- bare monoclinic HfO2(-111), band of the rock of CH3 bonded to Si (the highest in wavenumber of 3 such; 2 modes per cell) at the reacting site after the step SiMe2(NMe2)2 → SiMe2(NMe2)* + NMe2*, 1.3 nm² cell: r²SCAN+rVV10 (remark: such values missed their lab check in r2SCAN+rVV10; the product may have lower forms) harmonic wave number of the lowest-energy mode in the band 822 cm^-1, highest harmonic frequency in the band 838 cm^-1
- α-cristobalite SiO2(101) with 4.9 single silanols per nm², reaction O-H* + CrCp2 → O-Cr(C5H5)* + CpH (first ligand exchange), 1.63 nm² cell: r²SCAN+rVV10 ZPE correction to the activation barrier, relative to the adsorbed state -0.04 eV, ZPE correction to the transition state energy, referenced to the separated reactants -0.02 eV, ΔZPE_ads before reaction 0.02 eV, ZPE(separated products) − ZPE(separated reactants) -0.05 eV